optB88-vdW gives hexagonal Sc10Ga3As3 (P-62m) (remark: doubtful: it includes the strain energy of another functional's geometry) an E_form of -0.87 eV/atom.
r2SCAN meta-GGA predicts that the point defect Sb_{Mn} in CsCl-type MnPd (1 in every 16 substituted) has a D(E) averaged from about 0.4 eV below to about 0.4 eV above EF of 0.473 states/eV per atom, a spin polarization around the Fermi energy of -2.89 %, a total spin moment ms of the cell of 3.793 Bohr magnetons and a highest spin magnetic moment among all atomic sites of 4.140 Bohr magnetons.
MS1 predicts that a neutral O vacancy (next to 1 Nb and 1 Ti) in Ba3NbTi2O9 (P-3m1) (30-atom cell, from the pure elements) (remark: doubtful: it includes the strain energy of another functional's geometry) has an E_f of 6.40 eV.
MACE-MPA-0 (machine-learned potential) gives tetragonal Cu5Al2Si (I4/mmm) an E_form of -0.10 eV/atom.